Computed values

Within ωB97X-D3(BJ), the gas-phase oxidative addition Ru(tmm)(CO)2 + H2S → RuH(tmm)(SH)(CO)2 (tmm: trimethylenemethane) is found to have a Hirshfeld charge on the Ru in the first reactant of 0.34 e, a S-H distance (reacting bond in the second reactant) of 1.34 Å, a S-H Mayer bond order (reacting bond in the second reactant) of 0.99 and a Hirshfeld charge on the S in the second reactant of -0.13 e.

the gas-phase reaction Ru(acac)2(CO) + cyclo[NHSiH2NHSiH2] → RuH(cyclo[NSiH2NHSiH2])(acac)2(CO) (second reactant: a molecular model of a silazane ring of two Si; surface modeled: silicon nitride; acac: acetylacetonate) was studied in ωB97X-D3(BJ), where its Hirshfeld charge on the Ru in the first reactant equals 0.49 e.